Simulation summary

At the r²SCAN level, the (11-21) face of Hf2W3Al (P63/mmc, hexagonal) shows an E_surf of 2.77 J m-2. At the r²SCAN level, strontium oxide (P63/mmc, hexagonal) shows a density of 4.24 g/cc, a signed distance to the hull of all other phases (positive above) of 86 meV atom⁻¹ and an E_coh of 5.21 eV per atom. As measured, SrO (Fm-3m) has a cohesive energy of 5.2 eV per atom (atomization enthalpy at 298 K, from measured heats, thermochemical cycle). As measured, SrO (cubic, Fm-3m) has a density of 5.1 g/cm³ (298 K). At the r²SCAN level, InAlO3 (P63/mmc) shows a theoretical smallest direct gap of 3.36 eV and a theoretical energy gap including spin-orbit interaction of 3.04 eV. According to r²SCAN, Pt2NiAl (P4/mmm, tetragonal) has a max. atomic moment of 0.69 μB, a Js of 0.18 T, a magnitude of the spin polarisation of the Fermi-level density of states of 52 % and a magnetic energy difference ΔE = E_other − EFM (lowest-energy other order) of 13 meV per magnetic atom. At the r²SCAN level, CrRuB8 (P21212, orthorhombic) shows a shear modulus of elasticity of 225 GPa and a tensile modulus of 527 GPa. At the r²SCAN+rVV10 level, Ge5Te4S (Imm2, orthorhombic) shows a density of 5.82 g/cc, a signed distance to the hull of all other phases (positive above) of 73 meV atom⁻¹ and an E_coh of 3.38 eV per atom. At the r²SCAN level, Li5Ni2Co3O10 (P-1, triclinic) (remark: the magnetic order is undecided) shows a magnetic moment of 0.00 μ_B/atom. According to r²SCAN+rVV10, MgZn2Be3Te6 (I-42d) has an electron effective mass in the lightest direction of 0.31 m₀, a largest principal value of the conduction-band effective mass tensor of 8.55 m₀, a CB to CB+1 separation ΔE at the CBM k-point of 0.00 eV, a smallest vertical gap to the next band up among states near the conduction band edge of 0.00 eV, an energy separation between the CBM and the opposite-spin conduction band edge of 0.00 eV and a lowest hole effective mass in any crystal direction of 0.52 m₀. At the r²SCAN level, Sr8Ca8Y7Ru8O45(BO3) (P1, triclinic) (element: B) shows a mean screening shift of the B 1s core level of 2.28 eV. According to HSE, Ag2CdGeO4 (I-42m, tetragonal) has a theoretical smallest direct gap of 1.33 eV. According to r²SCAN, the (131) face of Ti5TaC6 (C2/m, monoclinic) (remark: on (131), N next to Ti, H to C and Ti) has an energy barrier for dissociating gaseous NH3 on the surface (r²SCAN) of 0.34 eV, a ΔE‡_diss(NH3*, r²SCAN) of 1.25 eV and a transition-state energy ETS for dissociative adsorption of NH3 (r²SCAN) of 0.34 eV. According to GGA-PBEsol, Sc10Zr5Ru10Ag9Si (I4) has a volume of 17.0 Å³/atom.